Computed values

Formula; System; Method; Remark; Atoms-in-molecules (AIM) charge on N in the ground state [e]; Bader charge on N in the core-hole state, including the charge of the hole [e]; Number of electrons gained by the adsorbate on core-hole formation from Bader analysis, which overestimates the charge transfer; Spread of initial-state N 1s binding-energy shifts over like sites (maximum minus minimum) [eV]
surface-hydroxylated m-ZrO2(001) (7.5 OH_br/nm²); "N atom (in C8H24N4Ta; bonded to 2 C and Ta, and to Zr of the surface; one of 2 alike) of the adsorbed product of the step O-H* + Ta(NMe2)5 → O-Ta(NMe2)4* + HNMe2, surface concentration Γ = 0.93 nm⁻²"; r²SCAN on r²SCAN+rVV10 geometries; the product may have lower forms; -1.24; -1.19; 0.19; 0.23